Task: estimate the r2SCAN result for the Se<sub>F</sub> defect in a sheet of UO<sub>2</sub>F<sub>2</sub> (1 out of 14).
Answer: energy of substitution 5.92 eV